- NiZn3 [I4/mmm]: HISS volume 13 Å³/atom
- Ag4SnBi [F-43m]: r2SCAN+SOC volume 21 Å³/atom
- MgNi [P4/mmm]: DFT-LDA (remark: without LO-TO splitting) top optical phonon 302 cm-1
- RbAu2PSe4 [I222], at 1.5 GPa: HISS theoretical smallest direct gap 2.079 eV